BAl₅N₅P (P3m1, no. 156) was studied in DFT (LDA), where its lattice parameter a equals 3.107 angstrom, its cell parameter along the c axis equals 15.18 angstrom, its crystal density equals 3.228 g cm⁻³, its average distance from each atom to its closest neighbor equals 1.839 angstrom, its shortest B–X distance (X in the first shell) equals 1.580 angstrom and its longest B bond length in the first coordination shell equals 1.580 angstrom.